Simulation summary

CH$_{3}$CH$_{2}$CHCH$_{2}$* → CH$_{3}$CHCHCH$_{2}$* + H* on Rh(100) was studied in harmonic transition-state theory on r2SCAN+rVV10//rev-vdW-DF2 (remark: the same calculation in rev-vdW-DF2 missed its lab check on barriers), where its 200 °C forward rate constant, log10(k/s⁻¹) equals 12.1, its 300 °C forward rate constant, log10(k/s⁻¹) equals 12.2, its 400 °C forward rate constant, log10(k/s⁻¹) equals 12.3, its log10 of the reverse rate coefficient in s⁻¹ per surface site at 300 °C, for unit coverages of the reacting species equals 5.9 and its log10 of the reactive sticking coefficient at 300 °C equals 0.0. the reaction Rh(acac)2* + H* → Rh(acac)* + Hacac* on Al/Rh-terminated RhAl(110) (Hacac: acetylacetone (enol), acac: acetylacetonate) was studied in harmonic transition-state theory on optB88-vdW//rev-vdW-DF2 (remark: the same calculation in rev-vdW-DF2 missed its lab check on barriers; the saddle is only one stage's, and another may be higher; a lower path, on which other bonds change too, may exist; the barrier may be far too high, as the path may not begin at the reactant's lowest pose; DFT didn't follow the whole path), where its log10 of the forward rate constant in s⁻¹ at 200 °C, per site at unit coverages equals -4.2, its log10 of the forward rate constant in s⁻¹ at 300 °C, per site at unit coverages equals -1.0, its log10 of the forward rate constant in s⁻¹ at 400 °C, per site at unit coverages equals 1.2 and its log10 of the reverse rate coefficient in s⁻¹ per surface site at 300 °C, for unit coverages of the reacting species equals 0.3. the reaction CH3CHCH3* → CH3CCH3* + H* on Ni/Si-terminated NiSi(010) (axes b < a < c) was studied in harmonic transition-state theory on r2SCAN+rVV10//rev-vdW-DF2 (remark: the same calculation in rev-vdW-DF2 missed its lab check on barriers), where its 200 °C forward rate constant, log10(k/s⁻¹) equals 2.3, its 300 °C forward rate constant, log10(k/s⁻¹) equals 4.2, its 400 °C forward rate constant, log10(k/s⁻¹) equals 5.6 and its log10 of the reverse rate coefficient in s⁻¹ per surface site at 300 °C, for unit coverages of the reacting species equals 2.7. Within harmonic transition-state theory on RPBE//rev-vdW-DF2, the step H$_{2}$* + O* → OH* + H* on Ru(10$\bar{1}$5) with a preadsorbed O coverage of 8.9 nm⁻² (slab cell with a surface area of 1.35 nm²) (remark: the layer rearranges into a higher form than its reference, and a lower one may exist; the search may have missed a lower arrangement of the layer) is found to have a log10 of the forward rate constant in s⁻¹ at 200 °C, per site at unit coverages of 6.7, a log10 of the forward rate constant in s⁻¹ at 300 °C, per site at unit coverages of 7.6 and a log10 of the forward rate constant in s⁻¹ at 400 °C, per site at unit coverages of 8.3. the reaction Al(CH$_{3}$)$_{2}$BrCl* → Al(CH$_{3}$)$_{2}$Cl* + Br* on Al-terminated D023-ZrAl$_{3}$(110) was studied in harmonic transition-state theory on rev-vdW-DF2 (remark: this method missed its lab check on barriers; DFT didn't follow the whole path), where its 200 °C forward rate constant, log10(k/s⁻¹) equals 8.1, its 300 °C forward rate constant, log10(k/s⁻¹) equals 8.9, its 400 °C forward rate constant, log10(k/s⁻¹) equals 9.5 and its log10 of the reverse rate coefficient in s⁻¹ per surface site at 300 °C, for unit coverages of the reacting species equals 5.1. Within harmonic transition-state theory on r2SCAN+rVV10//rev-vdW-DF2, H$_{2}$O* → OH* + H* on Mo(321) precovered with 2.7 CH$_{2}$CHCH$_{2}$/nm² (slab cell with a surface area of 1.11 nm²) (remark: the same calculation in rev-vdW-DF2 missed its lab check on clean surfaces' barriers; the layer rearranges into a higher form than its reference, and a lower one may exist) is found to have a 200 °C forward rate constant, log10(k/s⁻¹) of 12.5, a 300 °C forward rate constant, log10(k/s⁻¹) of 12.5 and a 400 °C forward rate constant, log10(k/s⁻¹) of 12.5. the reaction Pt(MeCp)(CH3)3* + O* → Pt(cyclo[C(CH2)CHCHCHCH])(CH3)3* + OH* on Pt(111) was studied in harmonic transition-state theory on RPBE//rev-vdW-DF2, where its log10 of the forward rate constant in s⁻¹ at 200 °C, per site at unit coverages equals 5.4, its log10 of the forward rate constant in s⁻¹ at 300 °C, per site at unit coverages equals 6.6 and its log10 of the forward rate constant in s⁻¹ at 400 °C, per site at unit coverages equals 7.5. the reaction Mo(N(CH3)2)3(NH)* → Mo(N(CH3)2)2(NH)* + N(CH3)2* on Mo/N-terminated β-Mo2N(001) was studied in harmonic transition-state theory on RPBE//rev-vdW-DF2, where its 200 °C forward rate constant, log10(k/s⁻¹) equals 6.5, its 300 °C forward rate constant, log10(k/s⁻¹) equals 7.8, its 400 °C forward rate constant, log10(k/s⁻¹) equals 8.7 and its log10 of the reverse rate coefficient in s⁻¹ per surface site at 300 °C, for unit coverages of the reacting species equals 10.8. Within harmonic transition-state theory on r2SCAN+rVV10//rev-vdW-DF2, the reaction Ru(acac)2(CO)2* → Ru(acac)(CO)2* + acac* on Al-terminated RuAl(100) precovered with 11.2 H per nm² (1.61 nm² cell, acac: acetylacetonate) (remark: the same calculation in rev-vdW-DF2 missed its lab check on clean surfaces' barriers; the saddle is mainly another motion than the bond's breaking; may be too fast, as any rise to the separated fragments isn't counted) is found to have a 200 °C forward rate constant, log10(k/s⁻¹) of 5.6, a 300 °C forward rate constant, log10(k/s⁻¹) of 6.9 and a 400 °C forward rate constant, log10(k/s⁻¹) of 7.8. the reaction H2* → 2 H* on Si-terminated PtSi(011) (axes b < a < c) precovered with 5.1 H per nm² (slab cell with a surface area of 1.58 nm²) was studied in harmonic transition-state theory on optB88-vdW//rev-vdW-DF2 (remark: the same calculation in rev-vdW-DF2 missed its lab check on clean surfaces' barriers), where its 200 °C forward rate constant, log10(k/s⁻¹) equals 1.8, its 300 °C forward rate constant, log10(k/s⁻¹) equals 3.2, its 400 °C forward rate constant, log10(k/s⁻¹) equals 4.2, its log10 of the reverse rate coefficient in s⁻¹ per surface site at 300 °C, for unit coverages of the reacting species equals 8.4 and its log₁₀ of the reaction probability per gas-surface collision at 300 °C, without blocking by the layer equals -8.5. Within harmonic transition-state theory on optB88-vdW//rev-vdW-DF2, the surface reaction cyclo[CCCH$_{2}$CHCCCHCH](a) → CCH$_{2}$CHCCCHCHC(a) on the Ir(100) facet (remark: the same calculation in rev-vdW-DF2 missed its lab check on barriers) is found to have a 200 °C forward rate constant, log10(k/s⁻¹) of 1.7, a 300 °C forward rate constant, log10(k/s⁻¹) of 3.8, a 400 °C forward rate constant, log10(k/s⁻¹) of 5.3 and a log10 of the reverse rate constant in s⁻¹ at 300 °C of -3.9. the reaction N2* → 2 N* on Al/Cu-terminated η2-CuAl(001) (axes b < c < a) was studied in harmonic transition-state theory on r2SCAN+rVV10//rev-vdW-DF2 (remark: the same calculation in rev-vdW-DF2 missed its lab check on barriers), where its 200 °C forward rate constant, log10(k/s⁻¹) equals -6.4, its 300 °C forward rate constant, log10(k/s⁻¹) equals -3.3, its 400 °C forward rate constant, log10(k/s⁻¹) equals -1.1, its log10 of the reverse rate coefficient in s⁻¹ per surface site at 300 °C, for unit coverages of the reacting species equals -9.4 and its log10 of the reactive sticking coefficient at 300 °C equals -16.4. Within harmonic transition-state theory on optB88-vdW//rev-vdW-DF2, the reaction HfH(cyclo[CCHCHCHCH])(Cp)* → HfH(cyclo[CCHCHCHCH])* + (Cp)* on Hf/N-terminated HfN(100) (remark: the same calculation in rev-vdW-DF2 missed its lab check on barriers) is found to have a 200 °C forward rate constant, log10(k/s⁻¹) of 5.2, a 300 °C forward rate constant, log10(k/s⁻¹) of 6.6, a 400 °C forward rate constant, log10(k/s⁻¹) of 7.6 and a log10 of the reverse rate coefficient in s⁻¹ per surface site at 300 °C, for unit coverages of the reacting species of 8.9. Within harmonic transition-state theory on optB88-vdW//rev-vdW-DF2, the reaction AlI3* → AlI2* + I* on Al/Ni-terminated NiAl(110) precovered with 7.5 Cl per nm² (0.94 nm² cell) (remark: the same calculation in rev-vdW-DF2 missed its lab check on clean surfaces' barriers; it may split as it lands; the saddle has no imaginary mode on a rigid slab; may be too fast, as any rise to the separated fragments isn't counted) is found to have a 200 °C forward rate constant, log10(k/s⁻¹) of 7.5, a 300 °C forward rate constant, log10(k/s⁻¹) of 8.4 and a 400 °C forward rate constant, log10(k/s⁻¹) of 9.0. the reaction CH3CCHCCH2* → CH2CCH* + CH3C* on Al/Cu-terminated θ-CuAl2(101) was studied in harmonic transition-state theory on RPBE//rev-vdW-DF2 (remark: the surface itself rearranges; a much lower path may exist), where its 200 °C forward rate constant, log10(k/s⁻¹) equals -7.3, its 300 °C forward rate constant, log10(k/s⁻¹) equals -3.8, its 400 °C forward rate constant, log10(k/s⁻¹) equals -1.3 and its log10 of the reverse rate coefficient in s⁻¹ per surface site at 300 °C, for unit coverages of the reacting species equals 2.4. Within harmonic transition-state theory on r2SCAN+rVV10//rev-vdW-DF2, the reaction Al(N(CH3)2)2F* → Al(N(CH3)2)2* + F* on Al-terminated Ni2Al3(10-11) (remark: the same calculation in rev-vdW-DF2 missed its lab check on barriers) is found to have a 200 °C forward rate constant, log10(k/s⁻¹) of -0.6, a 300 °C forward rate constant, log10(k/s⁻¹) of 1.7, a 400 °C forward rate constant, log10(k/s⁻¹) of 3.4, a log10 of the reverse rate coefficient in s⁻¹ per surface site at 300 °C, for unit coverages of the reacting species of 5.5 and a log10 of the reactive sticking coefficient at 300 °C of 0.0. the reaction SiCl2CH3* → CH3* + SiCl2* on Si/Ti-terminated C54-TiSi2(131) (axes a < b < c) was studied in harmonic transition-state theory on RPBE//rev-vdW-DF2, where its 200 °C forward rate constant, log10(k/s⁻¹) equals -5.3, its 300 °C forward rate constant, log10(k/s⁻¹) equals -2.2, its 400 °C forward rate constant, log10(k/s⁻¹) equals 0.0 and its log10 of the reverse rate coefficient in s⁻¹ per surface site at 300 °C, for unit coverages of the reacting species equals -1.5. the bond-breaking step that turns adsorbed SiCl$_{2}$F into adsorbed SiClF plus chlorine adatom on Si/Ti-terminated Ti$_{5}$Si$_{3}$(0001) was studied in harmonic transition-state theory on optB88-vdW//rev-vdW-DF2 (remark: the same calculation in rev-vdW-DF2 missed its lab check on barriers; the program warned about an electronic state), where its 200 °C forward rate constant, log10(k/s⁻¹) equals 4.1, its 300 °C forward rate constant, log10(k/s⁻¹) equals 5.6, its 400 °C forward rate constant, log10(k/s⁻¹) equals 6.7 and its log10 of the reverse rate coefficient in s⁻¹ per surface site at 300 °C, for unit coverages of the reacting species equals -6.0. Within harmonic transition-state theory on r2SCAN+rVV10//rev-vdW-DF2, the reaction Si2H6* → SiH3SiH2* + H* on Si-terminated tetragonal MoSi2(112) precovered with 3.6 (Cp) per nm² (slab cell with a surface area of 1.65 nm²) (remark: the same calculation in rev-vdW-DF2 missed its lab check on clean surfaces' barriers; the layer rearranges into a higher form than its reference, and a lower one may exist; the search may have missed a lower arrangement of the layer) is found to have a 200 °C forward rate constant, log10(k/s⁻¹) of -0.8, a 300 °C forward rate constant, log10(k/s⁻¹) of 1.3, a 400 °C forward rate constant, log10(k/s⁻¹) of 2.7, a log10 of the reverse rate coefficient in s⁻¹ per surface site at 300 °C, for unit coverages of the reacting species of 3.0 and a log₁₀ of the reaction probability per gas-surface collision at 300 °C, without blocking by the layer of -11.4. the reaction Co(EtCp)2* → Co(EtCp)* + (EtCp)* on Si-terminated CoSi2(111) precovered with 4.7 I per nm² (slab cell with a surface area of 1.49 nm²) was studied in harmonic transition-state theory on optB88-vdW//rev-vdW-DF2 (remark: the same calculation in rev-vdW-DF2 missed its lab check on clean surfaces' barriers; includes a transfer of charge that depends on the cell, and is probably overstated; DFT didn't follow the whole path; may be too fast, as any rise to the separated fragments isn't counted), where its 200 °C forward rate constant, log10(k/s⁻¹) equals -11.2, its 300 °C forward rate constant, log10(k/s⁻¹) equals -6.9 and its 400 °C forward rate constant, log10(k/s⁻¹) equals -3.8. Ni(CO)* → Ni* + CO* (NiSi$_{2}$(111), Si-terminated, precovered with 10.4 Si nm⁻²) (slab cell with a surface area of 1.15 nm²) was studied in harmonic transition-state theory on RPBE//rev-vdW-DF2 (remark: the surface itself rearranges), where its 200 °C forward rate constant, log10(k/s⁻¹) equals -2.8, its 300 °C forward rate constant, log10(k/s⁻¹) equals -0.1, its 400 °C forward rate constant, log10(k/s⁻¹) equals 1.7 and its log10 of the reverse rate coefficient in s⁻¹ per surface site at 300 °C, for unit coverages of the reacting species equals 8.2. Within harmonic transition-state theory on rev-vdW-DF2, the reaction Ni(cyclo[C(CHCH3)CHCHCHCH])(EtCp)* → Ni(EtCp)* + cyclo[C(CHCH3)CHCHCHCH]* on Ni-terminated δ-Ni2Si(100) (axes b < a < c) (remark: this method missed its lab check on barriers; an adsorbate's ring lies on the surface, and has nearly left its metal; the saddle has no imaginary mode on a rigid slab; the barrier may be too low, as DFT didn't follow the whole path) is found to have a 200 °C forward rate constant, log10(k/s⁻¹) of 7.1, a 300 °C forward rate constant, log10(k/s⁻¹) of 8.1 and a 400 °C forward rate constant, log10(k/s⁻¹) of 8.8. Within harmonic transition-state theory on optB88-vdW//rev-vdW-DF2, the reaction H2O* + O* → 2 OH* on Si-terminated HfSi(210) (axes b < c < a) (remark: the same calculation in rev-vdW-DF2 missed its lab check on barriers) is found to have a log10 of the forward rate constant in s⁻¹ at 200 °C, per site at unit coverages of 8.3, a log10 of the forward rate constant in s⁻¹ at 300 °C, per site at unit coverages of 8.9, a log10 of the forward rate constant in s⁻¹ at 400 °C, per site at unit coverages of 9.4 and a log10 of the reverse rate coefficient in s⁻¹ per surface site at 300 °C, for unit coverages of the reacting species of 8.2. Within harmonic transition-state theory on RPBE//rev-vdW-DF2, the reaction Si2H6* → SiH3SiH2* + H* on Si-terminated NbSi2(10-12) precovered with 3.9 N(CH3)2 per nm² (1.53 nm² cell) (remark: the layer rearranges into a higher form than its reference, and a lower one may exist; an adsorbed state may be short-lived; the reactant is unbound in this method, so this means little) is found to have a 200 °C forward rate constant, log10(k/s⁻¹) of 12.9, a 300 °C forward rate constant, log10(k/s⁻¹) of 13.0 and a 400 °C forward rate constant, log10(k/s⁻¹) of 13.0.